DFT results

NaOH·H2O (Pbca)
functional: r²SCAN+rVV10
bulk modulus B0: 30 GPa

Hf1 S3 Sc1 (P21/m)
functional: r²SCAN
bulk modulus B0: 65 GPa

Rh1 Sn1 Sr1 (C2/m)
functional: r²SCAN
bulk modulus B0: 46 GPa

Ca2Rh5Ga4 (Fmmm)
functional: r²SCAN
bulk modulus B0: 113 GPa

Cu1 Sb1 Sr1 (P-6m2)
functional: r²SCAN+rVV10
bulk modulus B0: 56 GPa

Sr5AgO6 (C2/m)
functional: r²SCAN
bulk modulus B0: 90 GPa

C24H20Mn3N10O10 (P-1)
functional: r²SCAN+rVV10
bulk modulus B0: 20 GPa

Ir5 La2 Zn5 (Pmmm)
functional: r²SCAN
bulk modulus B0: 157 GPa

CsCu3O2 (P-3m1)
functional: r²SCAN
bulk modulus B0: 21 GPa

SrCaS2 (R-3m)
functional: r²SCAN+rVV10
bulk modulus B0: 58 GPa

Au2 La4 Pd5 (P2/m)
functional: r²SCAN
bulk modulus B0: 89 GPa

Mn1 S4 Ta1 (P2/m)
functional: r²SCAN+rVV10
bulk modulus B0: 37 GPa